Simulation summary

formula, space group, case, functional, remark, result
otherwise clean Si₀.₅Ge₀.₅(001)-(2×1) strained to the Si lattice constant (−2.0%), -, "reaction SiCl3* → SiCl2* + Cl* (decomposition of an adsorbed fragment; the group's Cl moves to a surface Si atom that is two bonds from its site, and its Si atom bonds to a surface Ge atom that is two bonds from its site) at the two atoms of one dimer (Si-SiCl3 and Si-Cl), 2.36 nm² simulation cell", HSE06-D3(BJ)//r2SCAN+rVV10, not checked against measurements; one random arrangement of the alloy, reaction energy to the product at the most stable site found -0.47 eV
"amorphous multicomponent oxide with In, Ga and Zn cations in a mole ratio of 2:1:1", -, "Ga atom (bonded to 4 O and 1 H; to 5 O without the defect; 1.70 Å from the defect) at an O vacancy holding two H (charge 0; as two H on metals; the missing O was bonded to 1 In, 2 Ga and 1 Zn; nearest metals Ga at 1.7 Å, Zn at 1.8 Å, In at 2.2 Å, Ga at 3.1 Å and In at 3.7 Å)", r²SCAN, not checked against measurements; a learned potential made the glass; with the core hole its sign may differ, initial-state Ga 1s core-level binding energy shift relative to the Ga average in the defect-free film 0.42 eV; change in the atom's initial-state Ga 1s binding energy on introducing the defect -0.01 eV
monoclinic ZrO2, P21/c, "Hf on Zr's site next to Ti on Zr's site, charge -1, spin 1/2, about C1 symmetry, nucleus: O with 1 Hf at 2.12 Å, 1 Ti at 2.18 Å and 2 Zr at 2.23 Å, 2.18 Å from the atom with the most spin", r2SCAN on HSE06 geometries, in a test radical the isotropic part was over 25% off the all-electron value, ¹⁷O Fermi contact term -0.44 MHz; ¹⁷O anisotropic HFCC A_aniso (A∥ = A_iso + 2A_aniso) -2.33 MHz
ordered In₀.₅Ga₀.₅As, -, "primary As recoil, single 11.9 eV PKA trajectory in CuAu-ordered zinc blende, 144-atom cell, T = 0 K, struck atom bonded to 2 Ga and 2 In, kick [0.53 -1 -0.79] at 57° from the nearest bond, line passing 1.5 Å from the In atom 4.7 Å ahead", RPBE on r2SCAN geometries, not checked against measurements, maximum potential energy along the trajectory relative to the perfect crystal 8.68 eV
Cl-covered Ge(111), -, "reaction P(SiH3)3(g) + Cl* → P(SiH3)2* + SiH3Cl(g) (exchange with a surface group; the two bonds swap partners) at a surface Ge atom, 1.25 nm² cell", RPBE//r2SCAN+rVV10, not checked against measurements; a higher saddle may lie on the way; the saddle covers only part of the step, "Ea from the adsorbed state 3.31 eV; transition-state energy relative to the separated reactants 3.49 eV; reverse activation energy from the adsorbed products 2.54 eV; overall reaction barrier, maximum energy rise from any state to a subsequent state, including product desorption 3.49 eV"
gas-phase dissociative ionization e⁻ + MoCl4(thf)2 → MoCl3(thf)2 + Cl⁺ + 2 e⁻, -, thf: tetrahydrofuran, ωB97M-V//ωB97X-D3(BJ), not checked against measurements, 0 K thermochemical limit for the reaction 15.82 eV
"amorphous multicomponent oxide with In, Ga and Zn cations in a mole ratio of 3:2:1", -, "O atom (bonded to 1 In, 1 Ga and 2 Zn; 2.76 Å from the defect) at an O vacancy with one H 2.9 Å away (charge -1; as H on metal; the missing O was bonded to 1 In, 1 Ga and 2 Zn; the metals nearest to the vacant site are Ga at 1.7 Å, In at 1.9 Å, Zn at 2.2 Å, Zn at 2.3 Å and In at 3.6 Å)", r²SCAN, "not checked against measurements; a learned potential made the glass; it may ionize in a larger cell; metals trap two of the electrons, and in HSE06 such forms are almost never as stable as charge +1; without the cell's charged background, about 0.2 eV higher per unit of positive charge; with the core hole its sign may differ", initial-state O 1s core-level binding energy shift relative to the O average in the defect-free film 0.43 eV; change in the atom's initial-state O 1s binding energy on introducing the defect -0.12 eV
reaction Pt(acac)2(g) + 16 N2O(g) → Pt(s) + 10 CO2(g) + 7 H2(g) + 16 N2(g), -, acac: acetylacetonate, ωB97M-V with measured sublimation enthalpies, this method missed its lab check, ΔHr at 298 K -48.49 eV
α-aluminum oxide, "R3̄c, no. 167", "Ca at the Al position adjacent to Cu in an interstitial position, charge -1, spin 1/2, about C3 symmetry, nucleus: O with 3 Al at 1.79 to 1.88 Å and 1 Cu at 2.10 Å, 2.46 Å from the atom with the most spin, mean of 3 alike", HSE06, this charge is never the stable one, ¹⁷O HFC principal value Aii (lowest in magnitude) -151 MHz; ¹⁷O HFC principal value Aii (second largest in magnitude) -151 MHz; oxygen-17 hyperfine interaction tensor eigenvalue farthest from zero -194 MHz; core correction A1c to the ¹⁷O Fermi-contact hyperfine coupling 9.13 MHz
ordered Hf₀.₅Zr₀.₅O₂, "Pc, no. 7", "Al at the Zr position adjacent to W at the Hf position, polar orthorhombic phase, Hf and Zr in alternate (001) planes, charge -2, spin 3/2, about C1 symmetry, nucleus: Zr with 7 O at 2.02 to 2.41 Å, 3.06 Å from the atom with the most spin", r2SCAN on HSE06 geometries, -, N↑ − N↓ in the atom's Voronoi cell 0.084 electrons
"H-covered Si(001)-2×1, strained by −3.0% in its plane", -, "neutral In atom on Si's site, 2.22 nm² cell", HSE06-D3(BJ)//r2SCAN+rVV10, "its k-points omit Γ, so the gap may be too wide", "theoretical gap of the thin slab with its surface states (with In in the top atomic layer, without that site's H) 1.45 eV; highest occupied level of the slab (with In in the top atomic layer, without that site's H, relative to vacuum) -4.93 eV; lowest unoccupied level of the slab (with In in the top atomic layer, without that site's H, relative to vacuum) -3.48 eV"
F-43m GaP with [Se_P] = 1.5×10²¹ cm⁻³ (6.25% of P sites), -, "neutral dopants on a regular lattice, r2SCAN cell of the dopant-free crystal, SOC off", LAK on r2SCAN geometries, the same calculation in HSE06 missed its lab check; the sampled k-points may miss some valleys, Fermi level position above the VBM 2.561 eV; electron conductivity effective mass 0.432 m0; unscreened free-carrier plasma energy 2.22 eV